Compound  Case  Functional  Remark  Harmonic ¹⁶O → ¹⁸O isotope shift for the defect O atom [cm-1]
c-elemental silicon  tellurium-oxygen pair ($\mathrm{Te_{Si}}$–$\mathrm{O_{i}}$), charge 0, Cs symmetry, local vibrational mode: the highest of 2, an asymmetric Si-O-Si stretch  r²SCAN  a nearby empty level may soften the modes too much  -51.0